DFT results

[HSE06] CaTiPbO₅ (P1̄, triclinic) (remark: doubtful: it includes the strain energy of another functional's geometry): enthalpy of mixing ΔH_mix from the P1̄ end members CaTi₂O₅ and CaPb₂O₅ = 56.76 meV per atom